First-principles data

crystal & symmetry & functional & SbSeI–SbSI mixing energy (Pnma endmembers as reference) [meV per atom] \\
\hline
Sb4Se3SI4 & Pm & PBE+D3(BJ) & 1.877 \\